Relaxed structures from a DFT study of C2H4 adsorbed on Hf/N-terminated HfN(100)

They can include metastable forms and reference structures, such as a clean host or a free molecule. Learned potentials proposed many of the starting structures, and made any amorphous part.

A slab (C2H4Hf40N40), relaxed in rev-vdW-DF2 with the first 40 atoms held:
86
Lattice="10.1277 0 0 0 10.1277 0 0 0 22.5" pbc="T T F"
N 0.01 0 6
Hf 5.074 0 6
N 3.048 1.013 6
Hf 8.112 1.013 6
Hf 1.023 2.026 6
N 6.087 2.026 6
Hf 4.061 3.038 6
N 9.125 3.038 6
N 2.035 4.051 6
Hf 7.099 4.051 6
Hf 0.01 5.064 6
N 5.074 5.064 6
Hf 3.048 6.077 6
N 8.112 6.077 6
N 1.023 7.089 6
Hf 6.087 7.089 6
N 4.061 8.102 6
Hf 9.125 8.102 6
Hf 2.035 9.115 6
N 7.099 9.115 6
Hf 0.01 0 8.265
N 5.074 0 8.265
Hf 3.048 1.013 8.265
N 8.112 1.013 8.265
N 1.023 2.026 8.265
Hf 6.087 2.026 8.265
N 4.061 3.038 8.265
Hf 9.125 3.038 8.265
Hf 2.035 4.051 8.265
N 7.099 4.051 8.265
N 0.01 5.064 8.265
Hf 5.074 5.064 8.265
N 3.048 6.077 8.265
Hf 8.112 6.077 8.265
Hf 1.023 7.089 8.265
N 6.087 7.089 8.265
Hf 4.061 8.102 8.265
N 9.125 8.102 8.265
N 2.035 9.115 8.265
Hf 7.099 9.115 8.265
Hf 5.078 0.001 10.524
Hf 8.12 1.015 10.528
Hf 1.035 2.05 10.53
Hf 4.051 3.075 10.518
Hf 7.078 4.066 10.53
Hf 0.031 5.049 10.53
Hf 3.059 6.041 10.518
Hf 6.074 7.065 10.53
Hf 9.117 8.1 10.528
Hf 2.032 9.114 10.524
N 0.015 0.006 10.553
N 3.053 1.022 10.562
N 6.081 2.031 10.563
N 9.12 3.041 10.566
N 2.043 4.053 10.584
N 5.067 5.062 10.584
N 8.117 6.074 10.566
N 1.028 7.084 10.563
N 4.056 8.093 10.561
N 7.095 9.109 10.553
Hf 3.05 1.003 12.703
Hf 6.094 2.009 12.706
N 4.075 3.001 12.735
Hf 9.121 3.032 12.716
N 3.034 6.114 12.735
Hf 8.116 6.083 12.716
Hf 1.015 7.106 12.706
Hf 4.059 8.113 12.702
Hf 7.102 9.118 12.707
Hf 0.007 10.125 12.707
N 1.031 2.032 12.847
N 6.079 7.083 12.847
N 5.075 0.003 12.851
N 8.117 1.015 12.858
N 7.093 4.047 12.851
N 0.017 5.068 12.851
N 9.12 8.1 12.858
N 2.035 9.112 12.851
Hf 2.035 4.059 12.976
Hf 5.074 5.056 12.976
C 2.854 4.21 15.114
C 4.255 4.905 15.114
H 2.982 3.154 15.436
H 4.126 5.961 15.436
H 4.934 4.462 15.869
H 2.174 4.653 15.869

A slab (C2H4Hf40N40), relaxed in rev-vdW-DF2 with the first 40 atoms held:
86
Lattice="10.1277 0 0 0 10.1277 0 0 0 22.5" pbc="T T F"
N 0.01 0 6
Hf 5.074 0 6
N 3.048 1.013 6
Hf 8.112 1.013 6
Hf 1.023 2.026 6
N 6.087 2.026 6
Hf 4.061 3.038 6
N 9.125 3.038 6
N 2.035 4.051 6
Hf 7.099 4.051 6
Hf 0.01 5.064 6
N 5.074 5.064 6
Hf 3.048 6.077 6
N 8.112 6.077 6
N 1.023 7.089 6
Hf 6.087 7.089 6
N 4.061 8.102 6
Hf 9.125 8.102 6
Hf 2.035 9.115 6
N 7.099 9.115 6
Hf 0.01 0 8.265
N 5.074 0 8.265
Hf 3.048 1.013 8.265
N 8.112 1.013 8.265
N 1.023 2.026 8.265
Hf 6.087 2.026 8.265
N 4.061 3.038 8.265
Hf 9.125 3.038 8.265
Hf 2.035 4.051 8.265
N 7.099 4.051 8.265
N 0.01 5.064 8.265
Hf 5.074 5.064 8.265
N 3.048 6.077 8.265
Hf 8.112 6.077 8.265
Hf 1.023 7.089 8.265
N 6.087 7.089 8.265
Hf 4.061 8.102 8.265
N 9.125 8.102 8.265
N 2.035 9.115 8.265
Hf 7.099 9.115 8.265
Hf 5.092 0.004 10.533
Hf 8.134 1.049 10.536
Hf 1.007 2.054 10.514
Hf 4.053 3.046 10.534
Hf 7.134 4.032 10.535
Hf 0.009 5.03 10.513
Hf 3.037 6.06 10.529
Hf 6.076 7.092 10.525
N 4.052 8.098 10.545
Hf 9.118 8.103 10.516
Hf 2.043 9.116 10.519
N 0.015 0.005 10.562
N 3.049 1.015 10.56
N 6.088 2.028 10.569
N 9.128 3.039 10.575
N 2.031 4.047 10.612
N 5.085 5.063 10.571
N 8.112 6.075 10.56
N 1.019 7.083 10.558
N 7.112 9.127 10.554
Hf 3.07 0.991 12.7
N 1.04 1.934 12.732
Hf 6.117 2.029 12.721
Hf 5.063 5.075 12.718
N 10.095 5.146 12.73
Hf 8.099 6.098 12.701
Hf 1.025 7.107 12.696
Hf 4.07 8.106 12.704
Hf 7.088 9.107 12.704
Hf 0.011 10.112 12.701
N 8.135 1.033 12.819
N 7.122 4.053 12.82
N 9.125 8.107 12.844
N 2.042 9.117 12.847
N 5.091 0.009 12.864
N 4.065 3.039 12.854
Hf 2.011 4.04 12.871
N 3.04 6.069 12.854
N 6.084 7.085 12.862
Hf 9.266 3.088 13.087
C 0.857 3.658 14.931
H 1.634 2.958 15.305
C 9.581 3.185 15.306
H 1.052 4.683 15.31
H 9.561 2.234 15.858
H 8.998 3.922 15.876

A slab (C2H4Hf40N40), relaxed in rev-vdW-DF2 with the first 40 atoms held:
86
Lattice="10.1277 0 0 0 10.1277 0 0 0 22.5" pbc="T T F"
N 0.01 0 6
Hf 5.074 0 6
N 3.048 1.013 6
Hf 8.112 1.013 6
Hf 1.023 2.026 6
N 6.087 2.026 6
Hf 4.061 3.038 6
N 9.125 3.038 6
N 2.035 4.051 6
Hf 7.099 4.051 6
Hf 0.01 5.064 6
N 5.074 5.064 6
Hf 3.048 6.077 6
N 8.112 6.077 6
N 1.023 7.089 6
Hf 6.087 7.089 6
N 4.061 8.102 6
Hf 9.125 8.102 6
Hf 2.035 9.115 6
N 7.099 9.115 6
Hf 0.01 0 8.265
N 5.074 0 8.265
Hf 3.048 1.013 8.265
N 8.112 1.013 8.265
N 1.023 2.026 8.265
Hf 6.087 2.026 8.265
N 4.061 3.038 8.265
Hf 9.125 3.038 8.265
Hf 2.035 4.051 8.265
N 7.099 4.051 8.265
N 0.01 5.064 8.265
Hf 5.074 5.064 8.265
N 3.048 6.077 8.265
Hf 8.112 6.077 8.265
Hf 1.023 7.089 8.265
N 6.087 7.089 8.265
Hf 4.061 8.102 8.265
N 9.125 8.102 8.265
N 2.035 9.115 8.265
Hf 7.099 9.115 8.265
Hf 5.069 0.003 10.527
Hf 8.105 1.011 10.521
Hf 1.023 2.026 10.518
N 6.087 2.026 10.548
Hf 4.068 3.04 10.521
Hf 7.104 4.048 10.527
Hf 0.025 5.089 10.541
Hf 3.026 6.086 10.537
Hf 6.087 7.089 10.528
Hf 9.148 8.093 10.537
Hf 2.02 9.09 10.541
N 0.008 0 10.559
N 3.042 1.007 10.558
N 9.132 3.044 10.558
N 2.038 4.051 10.559
N 5.069 5.069 10.558
N 8.115 6.078 10.565
N 1.023 7.09 10.555
N 4.058 8.101 10.565
N 7.104 9.11 10.558
Hf 0.005 0.009 12.709
Hf 3.052 1.014 12.708
Hf 6.087 2.026 12.71
Hf 9.121 3.037 12.708
Hf 2.041 4.042 12.709
Hf 5.082 5.061 12.71
Hf 8.115 6.078 12.719
Hf 4.059 8.101 12.719
Hf 7.091 9.118 12.71
N 8.109 1.012 12.846
N 1.023 2.026 12.84
N 4.064 3.039 12.846
N 0.009 5.023 12.812
N 3.065 6.051 12.82
N 9.108 8.128 12.82
N 2.037 9.155 12.812
N 7.104 4.052 12.852
Hf 1.022 7.089 12.872
N 6.086 7.089 12.851
N 5.069 10.126 12.852
C 0.39 6.796 15.342
C 1.647 7.378 15.343
H 0.269 5.719 15.477
H 2.543 6.766 15.478
H 9.622 7.407 15.476
H 1.769 8.455 15.476
